Simulation summary

BaRuIrP2 (I-4m2); r2SCAN; d_NN(Ir–P): 2.33 angstrom; d_NN(Ru–P): 2.33 angstrom; d_NN(Ba–P): 3.43 angstrom
Mn2RhAuN (P4/mmm); r2SCAN; d_NN(Mn–N): 1.99 angstrom; d_NN(Rh–N): 2.05 angstrom; d_NN(Rh–Au): 2.82 angstrom
SnWO4 (P2/c); r2SCAN; d_NN(W–O): 1.75 angstrom; d_NN(Sn–O): 2.19 angstrom
Li3CeAs2 (P-3m1); r2SCAN; d_NN(Li–As): 2.59 angstrom; d_NN(Li–Li): 2.68 angstrom; d_NN(Ce–As): 3.08 angstrom
RbTlFeCl5 (C2/c); r2SCAN+U+rVV10; d_NN(Fe–Cl): 2.19 angstrom; d_NN(Tl–Cl): 2.79 angstrom; d_NN(Rb–Cl): 3.16 angstrom
Ho5S7 (C2/m); r2SCAN; d_NN(Ho–S): 2.66 angstrom
NiPdGe (P-62m); r2SCAN; d_NN(Ni–Ge): 2.37 angstrom; d_NN(Pd–Ge): 2.51 angstrom
YPd6Si4 (P-6m2); r2SCAN; d_NN(Pd–Si): 2.40 angstrom; d_NN(Y–Si): 3.06 angstrom
SrVNiAs2 (I-4m2); r2SCAN; d_NN(Ni–As): 2.41 angstrom; d_NN(V–As): 2.41 angstrom; d_NN(Sr–As): 3.32 angstrom
Y2CuAg (Amm2); r2SCAN; d_NN(Cu–Ag): 2.83 angstrom; d_NN(Y–Ag): 2.96 angstrom; d_NN(Y–Cu): 2.97 angstrom
Ba4SbTeI2 (P2/m); r2SCAN+rVV10; d_NN(Ba–Sb): 3.38 angstrom; d_NN(Ba–Te): 3.45 angstrom; d_NN(Ba–I): 3.59 angstrom
Lu2O2(CO3) (Fmm2); r2SCAN; d_NN(C–O): 1.28 angstrom; d_NN(Lu–O): 2.16 angstrom
CuMg2TeO6 (P1); r2SCAN; d_NN(Te–O): 1.89 angstrom; d_NN(Cu–O): 1.94 angstrom; d_NN(Mg–O): 1.99 angstrom
Na2TlTbCl6 (R3); r2SCAN+rVV10; d_NN(Tb–Cl): 2.65 angstrom; d_NN(Na–Cl): 2.71 angstrom; d_NN(Tl–Cl): 3.06 angstrom
NbWPd (P4/nmm); r2SCAN; d_NN(Nb–Pd): 2.69 angstrom; d_NN(W–W): 2.75 angstrom
Y3Mg (P4/mmm); r2SCAN; d_NN(Y–Mg): 3.29 angstrom; d_NN(Y–Y): 3.61 angstrom